Within r2SCAN meta-GGA, a SH-treated Ga dangling bond (N3 back-bonded) near the Si3N4/GaN interface on the polar faces (0.6 Å into the GaN from interface 1, the Ga face, (0001), of GaN against Si3N4) (remark: one site in one model; shallow levels aren't counted; a lower structure may be missing; the passivant also bonds to other atoms; a nearby site is lower; a lower state of another sort isn't counted; its depth differs with its charge) is found to have a stable charge with the Fermi level at the VBM of GaN of 2 e and a stable charge with the Fermi level at the CBM of GaN of 0.00 e.